First-principles data

## MgAg2GeS4 [I-4], Sn on the Ge site, substitution level 1/5
PET-MAD-S 1.6 (machine-learned potential) results
substitution energy: -0.06 eV

## SnGe5Te6 [Pm], Sb on the Ge site (site 3 of 3), substitution level 1/10
DFT (PBEsol) results
substitution energy: 0.47 eV